Calculated properties

| compound | space group | method | remark | energy of mixing from Na2CO3 and Li2CO3 in the C2/m structure [meV/atom] |
|---|---|---|---|---|
| NaLi$_{3}$C$_{2}$O$_{6}$ | C2/m, No. 12 | DFT (PBE) | doubtful: the cell and its end members may not have kept one structure | 27.87 |